Computed values

[evGW0@r2SCAN] In4Ga2P3As3 in P3m1: theoretical energy gap = 0.85 eV
[hybrid DFT (HSE06)] ordered Cd0.5Hg0.5S in P-4m2, 4/4 superlattice: theoretical energy gap = 1.03 eV